First-principles data

According to r²SCAN, face-centered cubic Zr has an electrons per atom (filled shells, Zr 4d) of 3.1 and a band centre from the Fermi level (filled shells, Zr 4d) of -1.40 eV.
According to r2SCAN+rVV10, Br1 I1 In1 (C2) has an electrons per atom (filled shells, In 5s) of 1.5, a band centre from the valence band top (filled shells, In 5s) of -3.73 eV, an electrons per atom (filled shells, In 5p) of 1.2, an electrons per atom (filled shells, I 5p) of 5.2, a band centre from the valence band top (filled shells, I 5p) of -1.95 eV and an electrons per atom (filled shells, Br 4p) of 5.3.
According to r²SCAN, La2IrPd3Al4 (P-4m2) has an electrons per atom (filled shells, La 5d) of 2.1, a band centre from the Fermi level (filled shells, La 5d) of -2.48 eV, an electrons per atom (filled shells, La 4f) of 0.2, a band centre from the Fermi level (filled shells, La 4f) of -2.03 eV, an electrons per atom (filled shells, Ir 5d) of 8.2 and a band centre from the Fermi level (filled shells, Ir 5d) of -2.90 eV.
At the r2SCAN+rVV10 level, C₂₂H₁₈CdN₈O₈ (P1̄) shows an electrons per atom (filled shells, Cd 4d) of 10, a band centre from the valence band top (filled shells, Cd 4d) of -6.49 eV, an electrons per atom (filled shells, C 2p) of 2.7, a band centre from the valence band top (filled shells, C 2p) of -5.07 eV, an electrons per atom (filled shells, O 2p) of 4.5 and a band centre from the valence band top (filled shells, O 2p) of -3.13 eV.
At the r2SCAN+rVV10 level, Au2 Bi1 Sb2 (R3̄m) shows an electrons per atom (filled shells, Au 5d) of 9.6, a band centre from the Fermi level (filled shells, Au 5d) of -5.02 eV, an electrons per atom (filled shells, Bi 6s) of 2.0, a band centre from the Fermi level (filled shells, Bi 6s) of -11.02 eV, an electrons per atom (filled shells, Bi 6p) of 3.1 and a band centre from the Fermi level (filled shells, Bi 6p) of -3.28 eV.
According to r²SCAN, Ge1 Ru2 Si1 Th1 (I4mm) has an electrons per atom (filled shells, Th 6d) of 2.6, a band centre from the Fermi level (filled shells, Th 6d) of -2.91 eV, an electrons per atom (filled shells, Th 5f) of 0.5, a band centre from the Fermi level (filled shells, Th 5f) of -2.01 eV, an electrons per atom (filled shells, Ru 4d) of 7.5 and a band centre from the Fermi level (filled shells, Ru 4d) of -2.54 eV.
According to r2SCAN+rVV10, C8H24Cl2CuN4O8 (P-1) has an electrons per atom (filled shells, C 2p) of 3.0, a band centre from the valence band top (filled shells, C 2p) of -5.80 eV, an electrons per atom (filled shells, O 2p) of 4.7, a band centre from the valence band top (filled shells, O 2p) of -4.33 eV, an electrons per atom (filled shells, Cl 3p) of 1.4 and a band centre from the valence band top (filled shells, Cl 3p) of -8.87 eV.
At the r2SCAN+rVV10 level, C₁₀H₁₁FeN₄O₃S (P1̄) shows an electrons per atom (filled shells, Fe 3d) of 6.3, a band centre from the valence band top (filled shells, Fe 3d) of -2.07 eV, an electrons per atom (filled shells, C 2p) of 2.7, a band centre from the valence band top (filled shells, C 2p) of -5.16 eV, an electrons per atom (filled shells, O 2p) of 4.1 and a band centre from the valence band top (filled shells, O 2p) of -5.32 eV.
At the r2SCAN+rVV10 level, Cr1 Te6 Ti2 (P3̄m1) shows an electrons per atom (filled shells, Te 5p) of 4.3 and a band centre from the Fermi level (filled shells, Te 5p) of -2.73 eV.
At the r²SCAN level, Ag3AmF8 (C2/m) shows an electrons per atom (filled shells, F 2p) of 5.6 and a band centre from the valence band top (filled shells, F 2p) of -4.13 eV.
According to r²SCAN, Dy2Pd2In (P4/mbm) has an electrons per atom (filled shells, In 5p) of 2.3 and a band centre from the Fermi level (filled shells, In 5p) of -2.21 eV.
According to r2SCAN+rVV10, N4 Ra4 V1 (P1̄) has an electrons per atom (filled shells, V 3d) of 3.3, a band centre from the valence band top (filled shells, V 3d) of -3.27 eV, an electrons per atom (filled shells, N 2p) of 4.5 and a band centre from the valence band top (filled shells, N 2p) of -2.56 eV.